Computed values

Task: estimate the r2SCAN+rVV10 result for cesium potassium aluminum antimonide (Cs6K3AlSb4) (P63/mmc).
Answer: rms displacement of Sb along c at 298 K 0.158 Å and rms thermal displacement of Sb atoms normal to the c axis at 298 K 0.136 Å

Q: What does DFT (r2SCAN) give for strontium zinc fluoride (SrZn2F6) (P-31m)?
A: The rms displacement of Sr along c at 298 K is 0.086 Å, the rms thermal displacement of Sr atoms normal to the c axis at 298 K is 0.110 Å, the rms displacement of Zn along c at 298 K is 0.113 Å, the rms thermal displacement of Zn atoms normal to the c axis at 298 K is 0.094 Å, the rms displacement of F along c at 298 K is 0.137 Å and the rms thermal displacement of F atoms normal to the c axis at 298 K is 0.128 Å.

Task: estimate the DFT (r2SCAN) result for Zn2AlO2N (Cmc21).
Answer: rms vibrational amplitude of Zn in the a direction at 298 K 0.075 Å, rms displacement of Zn along the b axis at 298 K 0.077 Å, rms displacement of Zn along c at 298 K 0.082 Å, rms vibrational amplitude of Al in the a direction at 298 K 0.065 Å, rms displacement of Al along the b axis at 298 K 0.063 Å and rms displacement of Al along c at 298 K 0.066 Å

Q: What does DFT (r2SCAN) give for BaHfS3 (Pnma)?
A: The rms vibrational amplitude of Ba in the a direction at 298 K is 0.121 Å, the rms displacement of Ba along the b axis at 298 K is 0.111 Å, the rms displacement of Ba along c at 298 K is 0.122 Å, the rms vibrational amplitude of Hf in the a direction at 298 K is 0.082 Å, the rms displacement of Hf along the b axis at 298 K is 0.084 Å and the rms displacement of Hf along c at 298 K is 0.084 Å.

Q: What does DFT (r2SCAN) give for AgHf2TeO8 (Cmmm)?
A: The rms vibrational amplitude of Te in the a direction at 298 K is 0.057 Å, the rms displacement of Te along the b axis at 298 K is 0.051 Å, the rms displacement of Te along c at 298 K is 0.053 Å, the rms vibrational amplitude of O in the a direction at 298 K is 0.088 Å, the rms displacement of O along the b axis at 298 K is 0.084 Å and the rms displacement of O along c at 298 K is 0.077 Å.

Q: What does DFT (r2SCAN) give for SnCu2SeS2 (Cmc21)?
A: The rms vibrational amplitude of Se in the a direction at 298 K is 0.105 Å, the rms displacement of Se along the b axis at 298 K is 0.101 Å, the rms displacement of Se along c at 298 K is 0.099 Å, the rms vibrational amplitude of S in the a direction at 298 K is 0.102 Å, the rms displacement of S along the b axis at 298 K is 0.105 Å and the rms displacement of S along c at 298 K is 0.104 Å.

Q: What does DFT (r2SCAN) give for strontium zirconium oxide (Sr4Zr4O11) (P1)?
A: The rms vibrational amplitude of Sr in the a direction at 298 K is 0.087 Å, the rms displacement of Sr along the b axis at 298 K is 0.097 Å, the rms displacement of Sr along c at 298 K is 0.091 Å, the rms vibrational amplitude of Zr in the a direction at 298 K is 0.062 Å, the rms displacement of Zr along the b axis at 298 K is 0.063 Å and the rms displacement of Zr along c at 298 K is 0.060 Å.

Q: What does r2SCAN+U give for strontium bismuth iron oxide (Sr2BiFeO6) (P21/c)?
A: The rms vibrational amplitude of Sr in the a direction at 298 K is 0.085 Å, the rms displacement of Sr along the b axis at 298 K is 0.089 Å, the rms displacement of Sr along c at 298 K is 0.085 Å, the rms vibrational amplitude of Bi in the a direction at 298 K is 0.055 Å, the rms displacement of Bi along the b axis at 298 K is 0.056 Å and the rms displacement of Bi along c at 298 K is 0.056 Å.

Task: estimate the DFT (r2SCAN) result for SD-Li2PO2N.
Answer: rms vibrational amplitude of Li in the a direction at 298 K 0.099 Å, rms displacement of Li along the b axis at 298 K 0.097 Å, rms displacement of Li along c at 298 K 0.108 Å, rms vibrational amplitude of P in the a direction at 298 K 0.065 Å, rms displacement of P along the b axis at 298 K 0.060 Å and rms displacement of P along c at 298 K 0.056 Å

Task: estimate the DFT (r2SCAN) result for Ba3Sr9Al4O16F4 (P422).
Answer: rms displacement of Ba along c at 298 K 0.075 Å, rms thermal displacement of Ba atoms normal to the c axis at 298 K 0.084 Å, rms displacement of Sr along c at 298 K 0.078 Å, rms thermal displacement of Sr atoms normal to the c axis at 298 K 0.079 Å, rms displacement of Al along c at 298 K 0.059 Å and rms thermal displacement of Al atoms normal to the c axis at 298 K 0.069 Å

Task: estimate the r2SCAN+rVV10 result for Zn2SnSe4 (I-42m).
Answer: rms displacement of Zn along c at 298 K 0.118 Å, rms thermal displacement of Zn atoms normal to the c axis at 298 K 0.116 Å, rms displacement of Sn along c at 298 K 0.092 Å, rms thermal displacement of Sn atoms normal to the c axis at 298 K 0.108 Å, rms displacement of Se along c at 298 K 0.107 Å and rms thermal displacement of Se atoms normal to the c axis at 298 K 0.105 Å

Q: What does r2SCAN+U give for barium chromium molybdenum oxide (Ba2CrMoO6) (I4/mmm)?
A: The rms displacement of Ba along c at 298 K is 0.069 Å, the rms thermal displacement of Ba atoms normal to the c axis at 298 K is 0.068 Å, the rms displacement of Cr along c at 298 K is 0.055 Å, the rms thermal displacement of Cr atoms normal to the c axis at 298 K is 0.055 Å, the rms displacement of Mo along c at 298 K is 0.050 Å and the rms thermal displacement of Mo atoms normal to the c axis at 298 K is 0.051 Å.